r2SCAN on r2SCAN+rVV10 geometries gives a free-standing (201) slab of antipolar orthorhombic (Pbca) HfO₂ with 8 cation layers (orientation given for a 10.0 × 5.2 × 5.0 Å bulk cell, each surface carrying 3 adsorbed H₂O per 74 Å²) (remark: not checked against measurements) a formation energy relative to monoclinic P21/c bulk and gas-phase H₂O at 0 K of 201.3 meV per cation and an energy of the uncleaved crystal above the bulk monoclinic phase (space group P21/c) of 44.1 meV per cation.